compound  space group  case  functional  ΔH_sol(Na) [eV]  Na dissolution enthalpy under solute-saturated conditions [eV]  relaxation volume of the Na solute [Å³]
Ta2Nb5Co6  R-3m  dilute Na solute  r2SCAN meta-GGA  2.53  2.53  0.0